crystal & system & theory & remark & result \\
\hline
α-cristobalite SiO2(101) with 4.9 OCH3 per nm² & reaction OMe* + MoOCl4 → Cl* + MoOCl3(OMe), 1.63 nm² cell & ωB97M-V//r²SCAN+rVV10 & r2SCAN+rVV10 missed its lab check on barriers & activation barrier from the adsorbed state 1.49 eV; ΔE‡ relative to the separated reactants 0.68 eV \\
bare Cu(111) & dicarbonyl(cyclopentadienyl)cobalt adsorbed, 0.88 nm² cell & RPBE//r²SCAN+rVV10 & not checked against measurements; a structure isn't fully relaxed & adsorption energy of the intact molecule, negative when bound 0.67 eV \\
clean Pt(111) & methoxo(methyl)bis(methylcyclopentadienyl)hafnium adsorbed, supercell area of 1.07 nm² & r²SCAN+rVV10 & its electronic state is in doubt & adsorption energy of the intact molecule, negative when bound -2.12 eV \\
bare W(110) & reaction ZrCp(NMe2)3 → Zr(C5H5)(NMe2)2* + NMe2* (ZrCp(NMe2)3 = (cyclopentadienyl)tris(dimethylamido)zirconium) at a full inhibitor layer of butanethiol (bound by BuSH → C4H9S* + ½ H2; 6.1 per nm²), less one molecule per cell,, 1.48 nm² cell, gas at 10 Pa & transition-state theory on rev-vdW-DF2//r²SCAN+rVV10 & not checked against measurements; a surface atom is drawn up, over an unknown barrier; from a constrained structure, not a true saddle; the reference layer relaxed to a lower form; with estimated vibrations & log10 of the surface reaction rate constant relative to the adsorbed state, k in s⁻¹, T = 250 °C -55.0 \\